| crystal | symmetry | method | density of states within about 0.4 eV of the Fermi level [states/eV per atom] |
|---|---|---|---|
| Ta3WO8 | C2/m | DFT-PBEsol | 0.413 |